DFT results

DFT (r2SCAN) predicts that a Zn atom (bonded to 4 O at 1.87 to 2.02 Å) in a-InGaZnO₄ at a low density of 5.24 g/cm³ (pristine structure from quench run 3) (remark: such values missed their lab check; a learned potential made the glass) has a quadrupole coupling C_Q of ⁶⁷Zn of 29.8 MHz and a field-gradient asymmetry η of 0.57.

PBE0-D3(BJ)//ωB97X-D3(BJ) predicts that the gas-phase dissociative electron attachment e⁻ + Ta(iPr)F4 → Ta(iPr)F3 + F⁻ (remark: not checked against measurements) has a thermochemical threshold energy at 0 K of 2.71 eV.

r2SCAN+rVV10 gives the reaction O-H* + Hf(NMe2)4 → O-Hf(NMe2)3* + HNMe2 (with further changes of bonds; Hf(NMe2)4 = tetrakis(dimethylamido)hafnium) on a-Si₂N₂O (NH₂: 1.7 nm⁻², OH: 3.4 nm⁻², NH: 3.4 nm⁻²) (cell footprint 1.18 nm²) (remark: not checked against measurements; its edge-sharing tetrahedra may be unusually reactive; one patch of a glass that a learned potential made; the slab has a lower form) a reaction energy (from the separated reactants to the separated products, with the surface annealed) of -1.93 eV.

RPBE//r2SCAN+rVV10 gives the reaction Hthd → thd* + H* (by O-H scission; Hthd = 2,2,6,6-tetramethyl-3,5-heptanedione (enol)) on bare Cu(111) (1.48 nm² cell) (remark: r2SCAN+rVV10 missed its lab check on barriers) an activation barrier (from the adsorbed state) of 1.29 eV and a transition-state energy (relative to the separated reactants) of 2.16 eV.

r2SCAN on r2SCAN+rVV10 geometries gives a surface Ti atom (bonded to 8 Si, and to N of the adsorbate; 0.1 Å above the adsorbate-free surface's top heavy atom) beside intact adsorbed SiMe2(NMe2)2 on bare C54-phase TiSi₂(001) (0.64 nm⁻² coverage) (remark: the thin slab distorts; the surface is metastable, as it has a lower form) a Bader charge of Ti (ground state) of 1.32 e and a Bader charge of Ti (with the core hole, counting its charge) of 0.92 e.

r2SCAN+rVV10 predicts that atomic H adsorbed on fluorinated wurtzite ZnO(10-10), with 11.9 F per nm² (adsorbate density 0.75 nm^-2) (remark: a self-trapped state could be lower; the gap nearly closes, so it's sensitive to the cell and method; the surface is metastable, as it has a lower form; a bond of the surface opens) has a nonlocal dispersion term of the adsorption energy of -0.06 eV, a zero-point energy change on adsorption of 0.32 eV and a highest harmonic wavenumber of the adsorbate of 3639 cm-1.

ωB97M-V/SMD//B3LYP-D4 predicts that In–O bond cleavage in In(OH)₂(H₂O)-OIn(OH)₂(H₂O) (a cluster model of In₂O₃) by Cl⁻ in aqueous solution (microsolvated by 3 extra waters, 1 mol/L etchant, metal binds the entering ligand first) (remark: this method missed its lab check; the metal has fewer neighbors than in many solids, so may react far more easily than its film; the metal may hold too few waters; ωB97M-V's barriers on metals are below measured ones; forms with a further bridge, which can be much lower, were left out) has a gas-phase electronic part of the Gibbs energy barrier at 25 °C of 69.4 kJ/mol, a continuum solvation part of the Gibbs energy barrier at 25 °C of -17.1 kJ/mol, a zero-point part of the Gibbs energy barrier at 25 °C of -3.1 kJ/mol, a thermal enthalpy part of the Gibbs energy barrier at 25 °C of -1.0 kJ/mol and an entropic (-TΔS) part of the Gibbs energy barrier at 25 °C of -0.3 kJ/mol.

r2SCAN + spin-orbit coupling gives Ba₂BiSb₂ in Immm (relaxed using the r2SCAN functional, a the shortest axis and c the longest) (remark: without dispersion, so weakly bound layers or chains may lie too far apart) a product ρλ of resistivity and mean free path (constant mean free path, along a) of 41.5 ×10⁻¹⁶ Ω m², a product ρλ of resistivity and mean free path (constant mean free path, along b) of 14.5 ×10⁻¹⁶ Ω m², a product ρλ of resistivity and mean free path (constant mean free path, along c) of 259 ×10⁻¹⁶ Ω m² and a product ρλ of resistivity and mean free path (constant mean free path, from the conductivity's mean over directions) of 31.0 ×10⁻¹⁶ Ω m².

PBEsol ΔSCF on r2SCAN+rVV10 geometries predicts that an In atom (in C2H6InO3; bonded to 2 O and C, and to 2 O of the surface) of the adsorbed product of the step O-InMe2* + O3 → O-InMe(OOOMe)* (earlier: InMe3 binds at O-H and loses Me as CH4) on (101) surface of α-cristobalite SiO₂ with a single-silanol density of 4.9 nm⁻² (0.61 nm⁻² coverage) (remark: its lab check passed, but had no case like this; its calibration, in a metal, may not carry over; the product may have lower forms) has a core-level In 3d5/2 binding energy (from the vacuum level of the adsorbate-free surface, calibrated to one measured line) of 450.89 eV.

DFT (r2SCAN) predicts that rock salt AlN with Ca on 18.8% of the cation sites and compensating vacancies on 6.25% of the N sites (stress-free, one quasi-random Al39Ca9N45 cell) (remark: the same calculation in r2SCAN+rVV10 missed its lab check) has an energy relative to the wurtzite phase of 288.7 meV per formula unit.

RPBE ΔSCF on r2SCAN+rVV10 geometries predicts that a surface Ti atom (bonded to 5 N, and to Ru of the adsorbate; 0.1 Å above the adsorbate-free surface's top heavy atom) beside the adsorbed product of the step Ru(dmbd)(CO)3 → Ru(dmbd)(CO)2* + CO* (dmbd = 2,3-dimethylbutadiene) on clean (100) surface of TiN (0.86 nm⁻² coverage) (remark: its lab check passed, but had no case like this; its calibration, in a metal, may not carry over; the product may have lower forms) has a core-level Ti 2p3/2 binding energy (from the Fermi level, calibrated to one measured line) of 455.08 eV.

B2GP-PLYP-D3(BJ)//ωB97X-D3(BJ) gives gaseous GaMe(OEt) (name: ethoxo(methyl)gallium) (remark: not checked against measurements) a vertical ionization energy of 7.46 eV, an adiabatic ionization energy of 6.37 eV, a vertical electron affinity of 0.98 eV, an adiabatic electron affinity of 1.41 eV and an anion vertical detachment energy of 1.70 eV.

r2SCAN+rVV10//rev-vdW-DF2 gives the reaction H2* → 2 H* on Ru(0001) precovered with 1.9 PhEt per nm² (1.59 nm² cell, PhEt: ethylbenzene) (remark: the same calculation in rev-vdW-DF2 missed its lab check on clean surfaces' barriers; an adsorbed state may be short-lived) an activation barrier from the adsorbed reactant of 0.06 eV.

HSEsol gives an yttrium-on-aluminum substitution in alpha-aluminum oxide (lowest formation energy configuration for each q) (remark: not checked against measurements) a relaxation volume (charge +1, Fermi level at the valence band top) of 13.5 Å³ and a relaxation volume (charge +1, Fermi level at the conduction band bottom) of 21.5 Å³.

ωB97M-V//ωB97X-D3(BJ) gives the gas-phase dissociative electron attachment e⁻ + Ru(allyl)(cod) → Ru(cod)⁻ + allyl (cod: 1,5-cyclooctadiene) (remark: not checked against measurements) a thermochemical threshold energy at 0 K of 2.79 eV.

harmonic transition-state theory on r2SCAN+rVV10//rev-vdW-DF2 predicts that SiI₂N(CH₃)₂(ads) → N(CH₃)₂(ads) + SiI₂(ads) on Si-terminated t-MoSi₂(112) (remark: the same calculation in rev-vdW-DF2 missed its lab check on barriers; a pose with a barely broken bond is lower) has a log10 of the backward rate constant in s⁻¹ (300 °C, per site at unit coverages) of 9.7.

PBEsol on r2SCAN+rVV10 geometries predicts that the clean (110) surface of RuAl has a work function of 4.80 eV.

r2SCAN+rVV10//rev-vdW-DF2 predicts that the elementary step Al(CH₃CH(CH₂)CH₃)2* + CoCl₂* → Al(CH₃CH(CH₂)CH₃)2Cl* + CoCl* on CoAl(110) with mixed Al/Co termination (remark: this method puts whole depositions too far uphill; the energy of spin polarization is rev-vdW-DF2's; the program warned about an electronic state; the slab's lower magnetic state isn't used) has a reaction energy (each species adsorbed separately) of 0.01 eV.

transition-state theory on RPBE//r2SCAN+rVV10 predicts that the reaction Si2H5* + H* → SiH2* + SiH4(g) (elimination from an adsorbed fragment; the group's SiH3 leaves with the other site's H) at neighbouring atoms of two dimers in one row (Si-Si2H5 and Si-H) on otherwise H-covered Si(001)-2×1 (2.36 nm² cell) (remark: not checked against measurements) has a log10 of the rate constant of crossing the barrier in s⁻¹ (400 °C) of -5.8, a log10 of the rate constant of crossing the barrier in s⁻¹ (600 °C) of -1.3, a log10 of the rate constant of crossing the barrier in s⁻¹ (800 °C) of 1.6 and a log10 of the rate constant of crossing the barrier in s⁻¹ (1000 °C) of 3.6.

PBE0-D3(BJ)//ωB97X-D3(BJ) predicts that gaseous MoOCl (name: chlorooxomolybdenum) (remark: not checked against measurements; a ground state's spin is unsure) has an adiabatic electron affinity of 1.29 eV and an anion vertical detachment energy of 1.33 eV.

DFT (r2SCAN) predicts that interstitially segregated O at the Σ3 (111)[11̄0] STGB in bcc Mo (1 O per 0.17 nm² of GB, tension ⊥ GB, 0 K, fixed lateral cell, 30-site bicrystal, min. lateral size 4.5 Å, GB–GB distance 14 Å, ε = 0 at the clean bicrystal's length) has a distance between the Mo-O neighbours that the load stretches most (at the highest stress) of 2.95 Å, a radius of the largest void, to the nearest nucleus (at the highest stress) of 2.1 Å and a largest lateral slip between neighbouring atoms (at the highest stress) of 0.5 Å.

BEEF-vdW on rev-vdW-DF2 geometries predicts that an ordered monolayer of the thiol C11H24OS (R-SH → RS* + H*, R = 11-hydroxyundecyl, H* on a surface anion) on bare (111) surface of Cu₂O (grafting density 3.23 molecules/nm², 1 per simulation cell) (remark: this kind of calculation missed its lab check; such changes were mostly too negative; a non-stoichiometric surface may be more stable; includes a rearrangement of the surface) has a change in work function on coating (the step in the vacuum level, with no band bending) of -1.57 eV.

B2GP-PLYP-D3(BJ)//ωB97X-D3(BJ) gives the gas-phase dissociative ionization e⁻ + TMDSO → (CH3)2SiHOSiH(CH2)CH3⁺ (rearranged) + H + 2 e⁻ (parent molecule: 1,1,3,3-tetramethyldisiloxane) (remark: not checked against measurements) a thermochemical threshold energy at 0 K of 9.72 eV.

DFT (PBEsol) predicts that Zn-Ta co-doped wurtzite GaN with 8.33% Zn and 4.17% Ta on the cation sites (0 GPa, Ga₄₂Zn₄Ta₂N₄₈ quasirandom supercell, single configuration, one polar domain) (remark: not checked against measurements) has a piezoelectric constant e33 of 0.82 C/m², a piezoelectric constant e31 of -0.41 C/m², a piezoelectric constant e15 of -0.27 C/m² and a piezoelectric constant e31,f of a clamped film of -0.64 C/m².

RPBE//rev-vdW-DF2 gives Cp adsorbed on N-terminated ε-TaN(10-11) (remark: the same calculation in rev-vdW-DF2 missed its lab check) a formation energy (against CH4(g) and H2(g)) of 5.63 eV.

DFT (r2SCAN) predicts that an In atom (bonded to 5 O; 3.63 Å from the defect) at interstitial H (charge -1; as a hydroxyl; nearest metals Zn at 2.0 Å, Zn at 2.2 Å, Zn at 2.6 Å, In at 2.6 Å and Zn at 2.7 Å) in a-In-Zn-O (cation ratio In:Zn = 1:3) (remark: not checked against measurements; a learned potential made the glass; it may ionize in a larger cell; metals trap two of the electrons, and in HSE06 such forms are almost never as stable as charge +1; without the cell's charged background, about 0.2 eV higher per unit of positive charge; with the core hole its sign may differ) has an initial-state In 1s binding-energy shift (relative to its element's mean in the defect-free film) of -0.04 eV and an initial-state In 1s binding-energy shift (relative to the same atom without the defect) of -0.14 eV.

optB88-vdW//rev-vdW-DF2 gives the elementary step NHN* + * → NH* + N* on Ir(211) (remark: the same calculation in rev-vdW-DF2 missed its lab check) an activation barrier from the adsorbed reactant of 0.68 eV.

LC-ωPBE-D3(BJ)/SMD//B3LYP-D4 with no outer waters gives the aqueous equilibrium [Mg(H2O)6]²⁺ + NH2OH ⇌ [Mg(NH2OH)(H2O)5]²⁺ + H2O (ligand, in any protonation state: hydroxylamine) (remark: the same calculation in ωB97M-V/SMD missed its lab check; the method's mean absolute error on like measurements is 8.8 log units) a log10 of the binding constant at 25 °C of -0.7.

scalar-relativistic r2SCAN gives an isolated neutral Ca–Kr atom pair (calcium projectile, krypton target at rest, energies in the laboratory system, classical scattering by the repulsive branch of the lowest state identified) (remark: not checked against measurements) a nuclear stopping cross section (at 148 eV) of 289 eV Å², a nuclear stopping cross section (at 443 eV) of 493 eV Å², a nuclear stopping cross section (at 1478 eV) of 786 eV Å² and a nuclear stopping cross section (at 4435 eV) of 1140 eV Å².

PBEsol (partly with r2SCAN force constants) + T-matrix and Boltzmann transport predicts that Pd on C's site in C in Fd-3m (charge +1, 1 unpaired electron, no free-carrier scattering, 1e20 defects/cm³) (remark: the same calculation in r2SCAN missed its lab check on dopants that give free carriers; leaves out scattering by the defect's spin or reorientation; rough, as its spin state depends on the k-points) has a mean phonon-defect scattering rate (4 THz) of 960 ns⁻¹, a mean phonon-defect scattering rate (6 THz) of 360 ns⁻¹, a mean phonon-defect scattering rate (8 THz) of 57 ns⁻¹, a mean phonon-defect scattering rate (12 THz) of 130 ns⁻¹, a mean phonon-defect scattering rate (16 THz) of 150 ns⁻¹ and a mean phonon-defect scattering rate (24 THz) of 120 ns⁻¹.

LAK on r2SCAN geometries gives an O atom (neighbours Zn at 2.03 Å (which has 4 O), In at 2.10 Å (5 O), In at 2.11 Å (6 O), In at 2.17 Å (6 O); 3.94 Å from the defect) at an O vacancy holding one H (charge -1; as H on metal; the missing O was bonded to 1 In and 3 Zn; nearest metals Zn at 1.6 Å, Zn at 1.8 Å, In at 2.0 Å, Zn at 2.2 Å and Zn at 3.1 Å) in amorphous In-Ga-Zn-O (In:Ga:Zn = 5:1:6) (remark: such values missed their lab check; a learned potential made the glass; it may ionize in a larger cell; metals trap two of the electrons, and in HSE06 such forms are almost never as stable as charge +1) a quadrupole coupling C_Q of ¹⁷O of 3.56 MHz and a field-gradient asymmetry η of 0.52.

DFT (r2SCAN) gives a nitrogen-on-oxygen substitution in m-hafnia (3-fold Hf-coordinated O site, mean distance 2.08 Å, total magnetic moment 1 μB for q = +4 and 0 μB for q = +3, metastable configuration for q = +4) (remark: it has rearranged away from the named sites; one charge is never the lowest (negative U); from an extrapolated curve; such barriers missed their lab check, and real ones can be far lower) a Marcus capture barrier (electron capture at charge +4) of 1.72 eV.